slab of AlN(0001) with H<sub>2</sub>O on one quarter of the topmost Al atoms and OH on all the others, etch step *Al + *OH + HF(g) + NH3(g) → *Al-F + H2O(g) + NH3(g) (HF turning OH into H2O, with NH3 as the proton's relay), simulation box with 1.00 nm² in-plane area; RPBE//r2SCAN+rVV10 (remark: not checked against measurements; a barrierless path may exist; a higher saddle may lie on the way; other bonds change too; the polar slab has an unscreened field; the saddle covers only a later part of the step; the saddle covers only part of the step; the surface is metastable, as it has a lower form); reverse barrier (from the adsorbed products) 0.54 eV
an O vacancy near the interface of Si4O5N2 on Si(001), 0.3 Å into the amorphous Si4O5N2 from interface 1, total charge +1, reaction: Si-H-Si → Si-Si + H on a nearby anion; r2SCAN (remark: one path at one site in one model; an end point may not be fully relaxed; more than one step, with one saddle converged; the products have a lower arrangement; not checked against measurements); reverse barrier 0.40 eV
2×2 adatom structure of clean Si(111), reaction SnH4(g) → SnH3* + H* (dissociative adsorption; SnH3 goes to the Si adatom and H to the Si rest atom) at an adatom and the nearest rest atom (bare Si and bare Si), slab model with a 1.54 nm² lateral cell; HSE06-D3(BJ)//r2SCAN+rVV10 (remark: r2SCAN+rVV10 missed its lab check on barriers; a barrierless path may exist; a lower path may exist; other bonds change too; the product isn't quite the equation's); reverse barrier 1.09 eV
unsaturated bond on a Ga atom bonded to three N atoms, close to the interface of SiO<sub>2</sub> on the polar faces of GaN, 0.7 Å into the GaN from interface 1, the Ga face, (0001), of GaN against SiO2, total charge 0, reaction: Ga• + H2O → Ga-OH + H; r2SCAN+rVV10 (remark: one path at one site in one model; the released atom ends up bonded, not free; the end is hardly a minimum; more than one step, with one saddle converged; the end differs between HSE06 and r2SCAN; not checked against measurements); reverse barrier 0.03 eV
Si dangling bond (backed by three Si) near the interface of HfO2/SiO2 on Si(001) (model 2), 0.6 Å into the Si from interface 1, the upper (001) face of Si against SiO2, total charge 0, reaction: Si• + H2 → Si-H + H; r2SCAN (remark: one path at one site in one model; the end is hardly a minimum; the products have a lower arrangement; the same calculation in HSE06 missed its lab check); reverse barrier 0.01 eV; reaction energy (final less initial state) 1.16 eV
SiO2 on Si(001), Si dangling bond (backed by three Si, a model of the Pb1 centre) near the interface, 0.6 Å into the Si from interface 2, total charge 0, reaction: Si-H + HF → Si-F + H2; HSE06 (remark: one path at one site in one model; the products have a lower arrangement; not checked against measurements); reverse barrier 1.96 eV; reaction energy (final less initial state) -0.34 eV
As dangling bond (back-bonds to one As, one Ga and one In) near Al<sub>2</sub>O<sub>3</sub> on In<sub>0.5</sub>Ga<sub>0.5</sub>As(001) with an As-terminated surface, 1.4 Å into the In0.5Ga0.5As from interface 2, the lower As-terminated (001) face of In0.5Ga0.5As against Al2O3, total charge 0, reaction: As-H → bare As + H in a nearby bond; HSE06 (remark: one path at one site in one model; the bonds that change differ from those named; not checked against measurements); reverse barrier 1.50 eV
a Si dangling bond (backed by three O) near the interface of SiO2 on Si0.75Ge0.25(110) strained to Si, 4.3 Å into the amorphous SiO2 from interface 2, total charge 0, reaction: Si• + H2 → Si-H + H; r2SCAN+rVV10 (remark: one path at one site in one model; the products have a lower arrangement; the same calculation in HSE06 missed its lab check); reverse barrier 0.05 eV
α-cristobalite SiO<sub>2</sub>(101) terminated by 4.9 non-geminal single silanol groups per nm², reaction O-Hf(C5H5)(NMe2)2* + H → O-Hf(C5H5)(NMe2)* + HNMe2 (ligand's removal by a hydrogen atom; following O-H* + HfCp(NMe2)3 → O-Hf(C5H5)(NMe2)2* + HNMe2; the grafted Hf is bonded to one O of the surface), slab model with a 1.63 nm² lateral cell; ωB97M-V//r2SCAN+rVV10 (remark: not checked against measurements; other bonds change too); reverse barrier (from the adsorbed products) 1.47 eV; overall barrier (largest rise from any state to a later one, desorption included) 1.19 eV
amorphous AlOF, ligand transfer F* + Hacac → acac* + HF, which hands acac to a top Al atom (originally bonded to 4 F and 2 O), periodic surface cell, 1.39 nm² in area; rev-vdW-DF2//r2SCAN+rVV10 (remark: r2SCAN+rVV10 missed its lab check on barriers; a higher saddle may lie on the way; a lower path may exist; one site of one small amorphous model; other bonds change too; the barrier may be largely the molecule's release from another site; the starting site has a lower form); reverse barrier (from the adsorbed products) 0.11 eV
Ge dangling bond (back-bonds to two Ge and one Si) near the interface of SiO<sub>2</sub> on strain-relaxed Si<sub>0.25</sub>Ge<sub>0.75</sub>(001), 0.5 Å into the Si0.25Ge0.75 from interface 2, total charge +1, reaction: Ge-H + H in a bond of the channel → bare Ge + H2; r2SCAN (remark: one path at one site in one model; the same calculation in HSE06 missed its lab check); reverse barrier 0.82 eV
pristine Mo(110) surface, reaction Co(C5H5)(CO)* → Co(C5H5)* + CO* (further dissociation; following CoCp(CO)2 → Co(C5H5)(CO)* + CO*; the grafted Co is bonded to three Mo of the surface), slab model with a 1.12 nm² lateral cell; rev-vdW-DF2//r2SCAN+rVV10 (remark: not checked against measurements); reverse barrier 0.07 eV
O vacancy near the a-Al<sub>2</sub>O<sub>3</sub>/ZnO(11-20) interface, 2.3 Å into the ZnO from interface 1, total charge +1, reaction: H in the O vacancy → the vacancy + H on a nearby anion; HISS (remark: one path at one site in one model; the products have a lower arrangement; not checked against measurements); reverse barrier 0.56 eV; reaction energy (final less initial state) 1.27 eV
near-interface Ge dangling bond backed by three O, GeO<sub>2</sub> on Ge(001), 3.7 Å into the amorphous GeO2 from interface 2, total charge 0, reaction: Ge• + NH3 → Ge-NH2 + H; LC-ωPBE (remark: one path at one site in one model; the bonds that change differ from those named; an end point may not be fully relaxed; the end is hardly a minimum; the products have a lower arrangement; not checked against measurements); reverse barrier 0.04 eV
Si dangling bond (three O back bonds) near the interface of SiO<sub>2</sub> with the polar faces of 4H-SiC, 4.6 Å into the amorphous SiO2 from interface 1, the Si face, (0001), of 4H-SiC against SiO2, total charge 0, reaction: Si-H + HCl → Si-Cl + H2; HISS (remark: one path at one site in one model; an end point may not be fully relaxed; the products have a lower arrangement; not checked against measurements); reverse barrier 2.45 eV; reaction energy (final less initial state) -0.63 eV
a-Si<sub>2</sub>N<sub>2</sub>O with coverages of 1.7 nm⁻² for NH<sub>2</sub>, 3.4 nm⁻² for OH and 3.4 nm⁻² for NH, etch step (*NH)(*O)SiF2 + HF(g) + H2O(g) → (*O)SiF3···*NH2 + H2O(g) (HF adding across the Si-N back bond, with H2O as the proton's relay; once the site has reacted with 1 HF), reactant geometry at the Si center: r(Si-F) = 1.58, 1.60 Å, r(Si-O) = 1.62 Å, r(Si-N) = 1.68 Å, in-plane cell area 1.18 nm²; HSE06-D3(BJ)//r2SCAN+rVV10 (remark: r2SCAN+rVV10 missed its lab check on barriers; a lower path may exist; its edge-sharing tetrahedra may be unusually reactive; one patch of a glass that a learned potential made; one site of one small amorphous model; other bonds change too; the surface is metastable, as it has a lower form); reverse barrier (from the adsorbed products) 1.47 eV
bare monoclinic ZrO2(-111), etch step PF3(g) → F (on 1 Zr) + PF2 (on 1 O and 2 Zr) (PF3 breaking its P-F bond), 1.33 nm² cell; rev-vdW-DF2//r2SCAN+rVV10 (remark: not checked against measurements; the path starts from an adduct; the saddle covers only a later part of the step; the saddle covers only part of the step); reverse barrier 0.06 eV
fluorinated β-Ga<sub>2</sub>O<sub>3</sub>(010) with 11.6 F/nm², ligand transfer F* + HCl → Cl* + HF, which hands Cl to a top Ga atom (originally bonded to 3 F and 2 O), periodic surface cell, 1.37 nm² in area; ωB97M-V//r2SCAN+rVV10 (remark: r2SCAN+rVV10 missed its lab check on barriers; a higher saddle may lie on the way; the saddle covers only a later part of the step; the saddle covers only part of the step; the saddle may be that of another motion; the surface is metastable, as it has a lower form); reverse barrier (from the adsorbed products) 0.75 eV
Si<sub>0.5</sub>Ge<sub>0.5</sub>(100)(2×1) with one Cl per dimer atom, etch step (*Ge)(*Si)SiCl2 + HCl(g) → (*Si)SiCl3 + *GeH (HCl breaking the Si-Ge back bond; once the site has reacted with 1 HCl), periodic surface cell, 1.22 nm² in area; HSE06-D3(BJ)//r2SCAN+rVV10 with a ωB97M-V cluster correction (remark: r2SCAN+rVV10 missed its lab check on barriers; includes the strain of a crowded layer; one random arrangement of the alloy; other bonds change too); reverse barrier 1.09 eV
a Ga dangling bond (backed by three N) near the interface of Si3N4 on the polar faces of Al0.25Ga0.75N, 0.6 Å into the Al0.25Ga0.75N from interface 1, the metal face, (0001), of Al0.25Ga0.75N against Si3N4, total charge 0, reaction: Ga-H + HF → Ga-F + H2; r2SCAN (remark: one path at one site in one model; the bonds that change differ from those named; a doubtful saddle; no saddle lies above both ends; not checked against measurements); reverse barrier 2.52 eV
clean TiO<sub>2</sub>-terminated (001) surface of tetragonal SrTiO<sub>3</sub>, etch step NF3(g) → F (on 1 Ti) + NF2 (on 1 Ti), where the NF2 is held only through its F, with no bond from its N to the surface (NF3 breaking its N-F bond), periodic surface cell, 1.21 nm² in area; rev-vdW-DF2//r2SCAN+rVV10 (remark: not checked against measurements; a far lower form of the product probably exists; its electronic state is in doubt); reverse barrier 0.99 eV
bare β-Si3N4(0001), reaction Hf(NEtMe)4 → Hf(NEtMe)3* + NEtMe* (dissociative adsorption), 1.50 nm² cell; HSE06-D3(BJ)//r2SCAN+rVV10 (remark: r2SCAN+rVV10 missed its lab check on barriers; other bonds change too); reverse barrier 1.05 eV
normal Si-Si linkage near the interface of Si-lattice-matched strained Si<sub>0.5</sub>Ge<sub>0.5</sub>(001) with SiO<sub>2</sub>, 1.6 Å into the Si0.5Ge0.5 from interface 1, total charge 0, reaction: Si-Si + H2 → Si-H + H-Si; HSE06 (remark: one path at one site in one model; not checked against measurements); reverse barrier 1.65 eV
O vacancy in the vicinity of the a-InGa<sub>3</sub>Zn<sub>2</sub>O<sub>8</sub>/a-HfO<sub>2</sub> interface, 2.0 Å into the amorphous HfO2 from interface 2, total charge +2, reaction: H in the O vacancy + H on a nearby anion → the vacancy + H2; HISS (remark: one path at one site in one model; not checked against measurements); reverse barrier 0.13 eV